First-principles data

Na₂ZrBr₆ (R-3) by r²SCAN+rVV10 => Bader volume averaged over Na sites 9.4 Å3, Bader volume averaged over Zr sites 12.7 Å3, Bader volume averaged over Br sites 39.3 Å3
SrAl₂Se₂S₂ (Cccm) by r²SCAN+rVV10 => bulk modulus 40 GPa